{"compound": "Sn3Bi2Se3", "space_group": "Pm-3m, no. 221", "method": "r²SCAN+rVV10", "compression modulus [GPa]": 57}
{"compound": "GaCo3Sc3Ge2", "space_group": "P-62m, no. 189", "method": "DFT-r2SCAN", "compression modulus [GPa]": 113}